Computed values

[B3LYP-D4/C-PCM] the aqueous cleavage of the Ta-O bond of TaO(OH)2-OTaO(OH)2 (a cluster model of Ta2O5) by HCl, 3 further explicit waters, etchant at 1 mol/L, its parts already together, a path on which the metal first binds the new group (remark: this method missed its lab check; rough, as its top isn't a saddle; the metal has fewer neighbors than in many solids, so may react far more easily than its film; the metal may hold too few waters; ωB97M-V's barriers on metals are below measured ones; forms with a further bridge, which can be much lower, were left out): free-energy increase ΔG at 25 °C between the two states identified by ωB97M-V as setting the barrier = 56.6 kJ/mol
[B3LYP-D4/C-PCM] the aqueous cleavage of the Hf-O bond of Hf(OH)3-OHf(OH)3 (a cluster model of HfO2) by H3PO4, 4 further explicit waters, etchant at 1 mol/L, a path on which the metal first binds the new group (remark: this method missed its lab check; the metal has fewer neighbors than in many solids, so may react far more easily than its film; the metal may hold too few waters; ωB97M-V's barriers on metals are below measured ones; forms with a further bridge, which can be much lower, were left out): free-energy increase ΔG at 25 °C between the two states identified by ωB97M-V as setting the barrier = 41.9 kJ/mol
[B3LYP-D4/C-PCM] aqueous-phase oxidation of SiH2(GeH3)-GeH3 (a cluster representing SiGe) at the Si-Ge bond by the HO2⁻ ion, explicit solvation by 4 extra waters, 1 molar etchant, oxidation in more than one elementary step (remark: this method missed its lab check; ωB97M-V's barriers for Ge and SiGe are far above those from measured etch rates): free-energy increase ΔG at 25 °C between the two states identified by ωB97M-V as setting the barrier = 55.4 kJ/mol
[B3LYP-D4/C-PCM] reaction of the F⁻ anion with Si(OSiH3)(OH)2–OSiH3 (model compound for SiO2) that cleaves the Si–O linkage in water, 1 extra explicit H2O, 1 M etchant, associative mechanism (remark: this method missed its lab check; with so few waters the barrier may be far off): free-energy increase ΔG at 25 °C between the two states identified by ωB97M-V as setting the barrier = 66.6 kJ/mol
[B3LYP-D4/C-PCM] Ge(GeH3)2(OH)-GeH3/H2O etch reaction (germanium cluster model, Ge-Ge bond breaking, H3PO4-assisted, aqueous), 3 extra explicit H2O, [etchant] = 1 M, direct route, no adduct (remark: this method missed its lab check; ωB97M-V's barriers for Ge and SiGe are far above those from measured etch rates): free-energy increase ΔG at 25 °C between the two states identified by ωB97M-V as setting the barrier = 144.4 kJ/mol
[B3LYP-D4/C-PCM] cleavage of the Si-N bond in Si(NH2)3-NH2 (a Si3N4 model cluster) by aqueous F⁻, 1 extra explicit H2O, 1 M etchant, associative mechanism (remark: this method missed its lab check; with so few waters the barrier may be far off; ωB97M-V's Si-N barriers are far below those from measured etch rates): free-energy increase ΔG at 25 °C between the two states identified by ωB97M-V as setting the barrier = 76.6 kJ/mol
[B3LYP-D4/C-PCM] aqueous GaCl2(H2O)-OGa(OH)2(H2O) + HF + H3O⁺ reaction (Ga–O cleavage, Ga2O3 cluster model), 3 more waters included explicitly, 1 mol dm⁻³ etchant with its components already associated, metal first takes up the new ligand (remark: this method missed its lab check; rough, as its top isn't a saddle; the metal has fewer neighbors than in many solids, so may react far more easily than its film; the metal may hold too few waters; ωB97M-V's barriers on metals are below measured ones; forms with a further bridge, which can be much lower, were left out): free-energy increase ΔG at 25 °C between the two states identified by ωB97M-V as setting the barrier = 27.7 kJ/mol
[B3LYP-D4/C-PCM] cleavage of the Ge–O bond by aqueous OH⁻ in the Ge(OGeH3)2(OH)-OGeH3 cluster model of GeO2, 3 additional explicit water molecules, 1 M etchant, associative mechanism (remark: this method missed its lab check): free-energy increase ΔG at 25 °C between the two states identified by ωB97M-V as setting the barrier = 53.5 kJ/mol
[B3LYP-D4/C-PCM] Ta–N bond cleavage in TaO(OH)2-NHTaO(OH)2 (a cluster model of an oxidized tantalum nitride surface) by HF2⁻ in aqueous solution, 3 additional explicit water molecules, 1 M etchant, pathway in which the metal first binds the incoming group (remark: this method missed its lab check; the metal has fewer neighbors than in many solids, so may react far more easily than its film; the metal may hold too few waters; ωB97M-V's barriers on metals are below measured ones; forms with a further bridge, which can be much lower, were left out): free-energy increase ΔG at 25 °C between the two states identified by ωB97M-V as setting the barrier = 41.3 kJ/mol
[B3LYP-D4/C-PCM] the aqueous cleavage of the In-O bond of In(OH)2(H2O)-OZn(OH)(H2O)2 (a cluster model of an oxide of In, Ga, Zn or Sn, such as IGZO or ITO) by water, 3 further explicit waters, in pure water, hydrolysis (remark: this method missed its lab check; the metal has fewer neighbors than in many solids, so may react far more easily than its film; the metal may hold too few waters; ωB97M-V's barriers on metals are below measured ones; forms with a further bridge, which can be much lower, were left out): free-energy increase ΔG at 25 °C between the two states identified by ωB97M-V as setting the barrier = 43.3 kJ/mol
[B3LYP-D4/C-PCM] breaking of the germanium-germanium bond in Ge(OH)F2-GeH3 (a molecular model of germanium) by the HF2⁻ ion in water, 3 additional explicit water molecules, 1 M etchant, associative mechanism (remark: this method missed its lab check; B3LYP-D4 and ωB97M-V disagree, so the saddle may be misplaced; ωB97M-V's barriers for Ge and SiGe are far above those from measured etch rates): free-energy increase ΔG at 25 °C between the two states identified by ωB97M-V as setting the barrier = 172.1 kJ/mol
[B3LYP-D4/C-PCM] the aqueous cleavage of the Ti-O bond of Ti(OH)3-OSi(OH)3 (a cluster model of a silicate of Ti) by H3PO4, 3 further explicit waters, etchant at 1 mol/L, a path on which the metal first binds the new group (remark: this method missed its lab check; the metal has fewer neighbors than in many solids, so may react far more easily than its film; the metal may hold too few waters; ωB97M-V's barriers on metals are below measured ones; forms with a further bridge, which can be much lower, were left out): free-energy increase ΔG at 25 °C between the two states identified by ωB97M-V as setting the barrier = 55.9 kJ/mol
[B3LYP-D4/C-PCM] acidic Ge–O hydrolysis (cluster: GeH(SiH3)2-OH, model for: SiGe, etchant: aq. H3O⁺), 3 additional explicit water molecules, 1 M etchant, associative mechanism (remark: this method missed its lab check): free-energy increase ΔG at 25 °C between the two states identified by ωB97M-V as setting the barrier = 24.0 kJ/mol
[B3LYP-D4/C-PCM] Si-Si bond oxidation of SiF3-Si(GeH3)3 (SiGe cluster model) by HO2⁻ in aqueous solution, explicit solvation by 3 extra waters, 1 molar etchant, oxidation in more than one elementary step (remark: this method missed its lab check; another path, with a much lower barrier, may be taken instead): free-energy increase ΔG at 25 °C between the two states identified by ωB97M-V as setting the barrier = 21.5 kJ/mol
[B3LYP-D4/C-PCM] H2O2-mediated cleavage of the Ti–N bond in aqueous solution (O–O bond preserved, oxidised titanium nitride surface modelled as a Ti(OH)3-NH2 cluster), 3 additional explicit water molecules, 1 M etchant, pathway in which the metal first binds the incoming group (remark: this method missed its lab check; the metal has fewer neighbors than in many solids, so may react far more easily than its film; the metal may hold too few waters; ωB97M-V's barriers on metals are below measured ones): free-energy increase ΔG at 25 °C between the two states identified by ωB97M-V as setting the barrier = 49.6 kJ/mol
[B3LYP-D4/C-PCM] NH3-assisted hydrolysis of the Si–N bond in the SiCN cluster model Si(CH3)3-NHSiH3 in aqueous solution, 3 additional explicit water molecules, 1 M etchant, associative mechanism (remark: this method missed its lab check; ωB97M-V's Si-N barriers are far below those from measured etch rates): free-energy increase ΔG at 25 °C between the two states identified by ωB97M-V as setting the barrier = 124.9 kJ/mol
[B3LYP-D4/C-PCM] HF attack on a Cd(OH)(H2O)2-TeH cluster representing CdTe with Cd–Te bond rupture in aqueous medium, 3 additional explicit water molecules, 1 M etchant, pathway in which the metal first binds the incoming group (remark: this method missed its lab check; the metal has fewer neighbors than in many solids, so may react far more easily than its film; the metal may hold too few waters; ωB97M-V's barriers on metals are below measured ones): free-energy increase ΔG at 25 °C between the two states identified by ωB97M-V as setting the barrier = 77.3 kJ/mol
[B3LYP-D4/C-PCM] Ge wet-etch step modeled by Ge-Ge cleavage of the Ge(GeH3)(OH)F-GeH3 cluster with F⁻(aq), 3 additional explicit water molecules, 1 M etchant, associative mechanism (remark: this method missed its lab check; ωB97M-V's barriers for Ge and SiGe are far above those from measured etch rates): free-energy increase ΔG at 25 °C between the two states identified by ωB97M-V as setting the barrier = 150.8 kJ/mol
[B3LYP-D4/C-PCM] aqueous cleavage of the Ge-O bond of Ge(GeH3)(OH)2-OGeH3 (a cluster model of germanium's native oxide) by water, in neat water with 3 additional explicit waters, associative route (remark: this method missed its lab check): free-energy increase ΔG at 25 °C between the two states identified by ωB97M-V as setting the barrier = 88.0 kJ/mol
[B3LYP-D4/C-PCM] H3PO4-induced Ge–O bond scission in GeF3-OSi(OH)3 (a cluster representing germanium silicate) in water, 3 additional explicit water molecules, 1 M etchant, associative mechanism (remark: this method missed its lab check): free-energy increase ΔG at 25 °C between the two states identified by ωB97M-V as setting the barrier = 51.5 kJ/mol
[B3LYP-D4/C-PCM] silicon–carbon bond rupture by OH⁻ together with N(CH3)4⁺ in water for the Si(OH)2F–CH3 cluster representing a low-k organosilicate, with 3 extra water molecules treated explicitly, 1 mol L⁻¹ preassembled etchant, via an associative pathway (remark: this method missed its lab check; B3LYP-D4 and ωB97M-V disagree, so the saddle may be misplaced): free-energy increase ΔG at 25 °C between the two states identified by ωB97M-V as setting the barrier = 162.1 kJ/mol
[B3LYP-D4/C-PCM] H3PO4 attack on a Si(OSiH3)2(OCH3)-OSiH3 cluster representing SiO2 with Si–O bond rupture in aqueous medium, 3 additional explicit water molecules, 1 M etchant, associative mechanism (remark: this method missed its lab check; a lower path may exist): free-energy increase ΔG at 25 °C between the two states identified by ωB97M-V as setting the barrier = 76.2 kJ/mol
[B3LYP-D4/C-PCM] aqueous-phase oxidation of SiF3-SnH3 (a cluster representing SiGeSn) at the Si-Sn bond by the HO2⁻ ion, explicit solvation by 3 extra waters, 1 molar etchant, oxidation in more than one elementary step (remark: this method missed its lab check): free-energy increase ΔG at 25 °C between the two states identified by ωB97M-V as setting the barrier = 21.3 kJ/mol
[B3LYP-D4/C-PCM] aqueous oxidation of the Si-Sb bond of SiF3-SbH2 (a cluster model of antimony-doped silicon) by HO2⁻, explicit solvation by 3 extra waters, 1 molar etchant, oxidation in more than one elementary step (remark: this method missed its lab check): free-energy increase ΔG at 25 °C between the two states identified by ωB97M-V as setting the barrier = 13.3 kJ/mol
[B3LYP-D4/C-PCM] aqueous cleavage of the Si-H bond of Si(OH)-H on an edge of a ten-atom cage cut from silicon and capped with H, as on a (100) face (a cluster model of silicon) by HF2⁻ with NH4⁺, direct mechanism with no adduct intermediate, 3 additional explicit waters, preformed etchant complex at 1 mol/L (remark: this method missed its lab check): free-energy increase ΔG at 25 °C between the two states identified by ωB97M-V as setting the barrier = 110.5 kJ/mol
[B3LYP-D4/C-PCM] wet-etch step in which aqueous OH⁻ and N(CH3)4⁺ together break the Ge-Si bond of the SiGe model Ge(SiH3)2(OH)-SiH3, with 3 extra water molecules treated explicitly, 1 mol L⁻¹ preassembled etchant, via an associative pathway (remark: this method missed its lab check; ωB97M-V's barriers for Ge and SiGe are far above those from measured etch rates): free-energy increase ΔG at 25 °C between the two states identified by ωB97M-V as setting the barrier = 91.0 kJ/mol
[B3LYP-D4/C-PCM] the aqueous oxidation of the Si-H bond of Si(OH)-H on an edge of a ten-atom cage cut from silicon and capped with H, as on a (100) face (a cluster model of silicon) by H2O2 with NH3, 3 further explicit waters, etchant at 1 mol/L, its parts already together, multistep oxidation (remark: this method missed its lab check): free-energy increase ΔG at 25 °C between the two states identified by ωB97M-V as setting the barrier = 73.9 kJ/mol
[B3LYP-D4/C-PCM] aqueous cleavage of the Si-As bond of SiH2(OH)-AsH2 (a cluster model of arsenic-doped silicon) by HF with H3O⁺, with 3 extra water molecules treated explicitly, 1 mol L⁻¹ preassembled etchant, via an associative pathway (remark: this method missed its lab check): free-energy increase ΔG at 25 °C between the two states identified by ωB97M-V as setting the barrier = 54.7 kJ/mol
[B3LYP-D4/C-PCM] cleavage of Si-O in Si(C6H5)(OH)2-OSiH3 by HF in water, Si(C6H5)(OH)2-OSiH3 being a cluster model of either a low-k film or a silane monolayer, 3 additional explicit water molecules, 1 M etchant, associative mechanism (remark: this method missed its lab check): free-energy increase ΔG at 25 °C between the two states identified by ωB97M-V as setting the barrier = 59.2 kJ/mol
[B3LYP-D4/C-PCM] the aqueous cleavage of the W-O bond of WO2(OH)-OWO2OH (a cluster model of WO3) by HF2⁻, 4 further explicit waters, etchant at 1 mol/L, a path on which the metal first binds the new group (remark: this method missed its lab check; the metal has fewer neighbors than in many solids, so may react far more easily than its film; the metal may hold too few waters; ωB97M-V's barriers on metals are below measured ones; forms with a further bridge, which can be much lower, were left out): free-energy increase ΔG at 25 °C between the two states identified by ωB97M-V as setting the barrier = 36.1 kJ/mol
[B3LYP-D4/C-PCM] Si-H bond of Si(SiH3)F2-H, a model cluster for silicon, oxidized by aqueous H2O2 in the presence of NH3, nonconcerted oxidation, 3 additional explicit H₂O, 1 M preformed etchant complex (remark: this method missed its lab check): free-energy increase ΔG at 25 °C between the two states identified by ωB97M-V as setting the barrier = 51.4 kJ/mol
[B3LYP-D4/C-PCM] H2O2/F⁻-mediated oxidation of the Ge-Ge bond of Ge(OH)3-GeH3 (cluster model for Ge) in water, nonconcerted oxidation, 3 additional explicit H₂O, 1 M preformed etchant complex (remark: this method missed its lab check; ωB97M-V's barriers for Ge and SiGe are far above those from measured etch rates): free-energy increase ΔG at 25 °C between the two states identified by ωB97M-V as setting the barrier = 99.4 kJ/mol